Crystal & Case & Functional & Ground-state partial charge on nitrogen from Bader analysis [e] & Change in N Bader charge relative to the perfect crystal [e] \\
\hline
β-Si3N4 & vacancy–silicon defect pair (V_N–Si_N), charge -2, on the N site with 3 Si at 1.73 to 1.74 Å, atom: N with 3 Si at 1.66 to 1.82 Å, 2.8 Å from the defect & r2SCAN meta-GGA & -2.31 & 0.00 \\